Crystal, Space group, Case, Theory, Result
TaWMo2, P2/m, ε_biax = +2% in the (001) plane, PBE, volume per atom 16.8 Å³ per atom
V3Sb2, R-3m, -2% biaxial strain in the (0001) plane, PBE, volume per atom 17.5 Å³ per atom
TiTaAl2, Pmmm, P = 3 GPa, r²SCAN+rVV10, average DOS within approximately ±0.2 eV of the Fermi level 0.548 states/eV per atom; mean magnitude of the group velocity on the Fermi surface 4.719 10⁵ m/s
BaPbHfZrO6, Pmmm, +3% biaxial strain in the (001) plane, PET-OMat-S (machine-learned potential), volume per atom 15.3 Å³ per atom
Y2GeSnO7, Cm, ε_biax = -0.75% in the (010) plane, optB88-vdW, calculated minimum direct band gap 3.383 eV
AuAlO2, R-3m, -, SevenNet-0 (machine-learned potential), "C44 26.19 GPa; Poisson's ratio (Voigt–Reuss–Hill average) 0.354; aggregate compressional wave velocity V_P 5.248 km/s; speed of sound (shear waves, polycrystal) 2.492 km/s; Debye temperature derived from elastic moduli 369.6 K"
Al4PAs3, Pmm2, -, PET-MAD-S 1.6 (machine-learned potential), lowest q = 0 optical phonon frequency ν_opt (minus sign if imaginary) 89.58 1/cm
GeSb2S2Te2, -, "sheet, biaxial in-plane strain ε = -1.6%", HSE06@PBE, calculated minimum direct band gap 1.496 eV